Calculated properties

amorphous InGaZnO4, O atom (bonded to 1 In and 2 Ga; 3.07 Å from the defect) at an O vacancy holding two H (charge 0; as two H on metals; the missing O was bonded to 2 Ga and 1 Zn; nearest metals Ga at 1.7 Å, Ga at 1.9 Å, Zn at 2.0 Å, Zn at 3.8 Å and In at 3.9 Å) by r2SCAN (remark: such values missed their lab check; a learned potential made the glass) -> NQCC C_Q for ¹⁷O 5.72 MHz, asymmetry η$_Q$ of the quadrupole coupling tensor 0.50